| formula | symmetry | theory | mean Bader basin volume (Y) [Å³] | mean Bader basin volume (Pt) [Å³] | mean Bader basin volume (Au) [Å³] |
|---|---|---|---|---|---|
| Y5Pt2Au2 | Cmce | DFT (r2SCAN) | 16.2 | 31.9 | 36.5 |